Simulation summary

[transition-state theory on ωB97M-V//r²SCAN+rVV10] a-HfO2 with a surface OH coverage of 6.7 per nm², reaction O-H* + Hf(OtBu)4 → O-Hf(OtBu)3* + tBuOH (Hf(OtBu)4 = tetrakis(tert-butoxo)hafnium) at a full inhibitor layer of (dimethylamino)trimethylsilane (bound by SiMe3(NMe2) + H* → SiC3H9* + C2H7N; 2.5 per nm²), 1.19 nm² supercell, gas pressure 10 Pa (remark: not checked against measurements; a surface atom is drawn up, over an unknown barrier; an unconfirmed saddle; crowded by its periodic images; one patch of a glass that a learned potential made; the top may be a constrained point on the way into the layer; with estimated vibrations): log10(r_net / s⁻¹) per site at 150 °C, competing reactions neglected = -10.4, log10(r_net / s⁻¹) per site at 250 °C, competing reactions neglected = -9.7, log10(r_net / s⁻¹) per site at 350 °C, competing reactions neglected = -9.2
[r²SCAN+rVV10] a-SiO2 with a surface OH coverage of 4.1 per nm², reaction O-H* + Ta(NtBu)(NMe2)3 → O-Ta(NtBu)(NMe2)2* + HNMe2 (Ta(NtBu)(NMe2)3 = (tert-butylimido)tris(dimethylamido)tantalum) at a full inhibitor layer of (dimethylamino)trimethylsilane (bound by SiMe3(NMe2) + H* → SiC3H9* + C2H7N; 2.8 per nm²), less one molecule per cell,, surface cell area 1.45 nm² (remark: includes a rearrangement of the surface; one patch of a glass that a learned potential made; the slab has a lower form): TS bond length of the reacting H–N pair = 1.25 Å, TS bond length of the reacting Ta–O pair = 3.82 Å, TS bond length of the reacting O–H pair = 1.25 Å, TS bond length of the reacting Ta–N pair = 2.13 Å
[transition-state theory on r²SCAN+rVV10] amorphous WO3 with 4.1 OH per nm² (a model of tungsten's native oxide), carrying the product of O-H* + Mo(NtBu)2(NMe2)2 → O-Mo(NtBu)2(NMe2)* + HNMe2, reaction Mo(NtBu)2(NMe2)* + H2 → MoH(NtBu)2* + HNMe2, 1.46 nm² supercell, gas pressure 10 Pa (remark: not checked against measurements; one patch of a glass that a learned potential made; the precursor's own reaction is doubtful): activation energy for reaction out of the adsorbed state from the Arrhenius equation at 250 °C = 1.35 eV, log10(ν / s⁻¹) of the reaction out of the adsorbed state at 250 °C = 10.9, log k (base 10, k in s⁻¹) for the surface reaction from the adsorbed state at 250 °C = -2.1, log10(k_−1/s⁻¹) for the reverse step at 250 °C = 1.3, Arrhenius desorption energy E_des of the gaseous product, T = 250 °C = 0.62 eV, log10(A_des / s⁻¹) for the gaseous product at 250 °C = 17.6
[transition-state theory on optB88-vdW//r²SCAN+rVV10] bare W(110), reaction C6H5* + H2O → C6H6 + OH* at a full inhibitor layer of C6H6 (bound by C6H6 → C6H5* + ½ H2; 2.7 per nm²), 1.48 nm² cell, gas at 10 Pa (remark: r2SCAN+rVV10 missed its lab check on layers' densities and losses; includes a rearrangement of the surface): activation energy for reaction out of the adsorbed state from the Arrhenius equation at 250 °C = 0.02 eV, log k (base 10, k in s⁻¹) for the surface reaction from the adsorbed state at 250 °C = 12.6
[rev-vdW-DF2//r²SCAN+rVV10] pristine TiN(100), reaction [C5H4N]* + Mo(cht)(CO)3 → [C5H4N]Mo(cht)(CO)2* + CO (Mo(cht)(CO)3 = tricarbonyl(cycloheptatriene)molybdenum) at a full inhibitor layer of pyridine (bound by pyridine → C5H4N* + ½ H2; 4.5 per nm²), surface cell area 1.78 nm² (remark: not checked against measurements; from a constrained structure, not a true saddle; its electronic state is in doubt): ETS − EIS, with the adsorbed state as initial state (IS) = 5.84 eV
[r²SCAN+rVV10] clean (0001) surface of ruthenium, bis(cyclopentadienyl)nickel adsorbed on a full inhibitor layer of (dimethylamino)trimethylsilane (bound by SiMe3(NMe2) → SiC5H14N* + ½ H2; 1.9 per nm²), surface cell area 1.57 nm²: shortest C–H distance between the molecule and an inhibitor (C in the molecule, H in the inhibitor) = 2.78 Å, Ni height of the precursor above the pristine layer's top heavy atom = 2.5 Å, adsorbate net charge from Bader analysis = 0.00 e
[transition-state theory on optB88-vdW//r²SCAN+rVV10] clean (111) surface of copper, reaction [C4H9S]* + Ru(EtCp)(NC4H4) → EtCp* + [C4H9S]Ru(NC4H4) (Ru(EtCp)(NC4H4) = (ethylcyclopentadienyl)(pyrrolyl)ruthenium) at a full inhibitor layer of butanethiol (bound by BuSH → C4H9S* + ½ H2; 6.1 per nm²), less one molecule per cell,, 1.48 nm² supercell, gas pressure 10 Pa (remark: not checked against measurements; an inhibitor lifts off the surface, over an unknown barrier; an unconfirmed saddle; includes a rearrangement of the surface; the top may be a constrained point on the way into the layer; with estimated vibrations): activation energy for reaction out of the adsorbed state from the Arrhenius equation at 250 °C = 2.35 eV, log k (base 10, k in s⁻¹) for the surface reaction from the adsorbed state at 250 °C = -9.0, log10 of the reaction probability per surface collision at 250 °C = -25.3
[rev-vdW-DF2//r²SCAN+rVV10] wurtzite-type CoO(0001) surface with a bridging OH coverage of 5.7 nm⁻² (model of the native oxide of Co), reaction [C4H9O3P]* + Ru(tmm)(CO)3 → [C4H9O3P]Ru(tmm)(CO)2* + CO (Ru(tmm)(CO)3 = tricarbonyl(trimethylenemethane)ruthenium) at a full inhibitor layer of butylphosphonic acid (bound by BuPO3H2 → PC4H10O3* + H*; 2.8 per nm²), less one molecule per cell,, surface cell area 1.40 nm² (remark: not checked against measurements; an unconfirmed saddle; this method nearly closes the oxide's gap): energy of the transition state with respect to the separated reactants = 1.09 eV, ETS − EIS, with the adsorbed state as initial state (IS) = 1.92 eV